Q: What does r2SCAN+rVV10 give for a free-standing (101) film of 5 cation layers cut from tetragonal (P42/nmc) Hf0.5Zr0.5O2 (indexed on a 3.6 × 3.6 × 5.2 Å cell, Hf and Zr in alternate planes, with 3 HCl taken up on each face per 45 Å² cell) (remark: not checked against measurements; it may have no barrier to the lower form; sensitive to the arrangement of H; only metastable)?
A: The change from the bulk in the spacing between cation layers 2 and 3 (counted from the face with the higher vacuum level) is 1.7 % and the change from the bulk in the spacing between cation layers 3 and 4 (counted from the face with the higher vacuum level) is 1.2 %.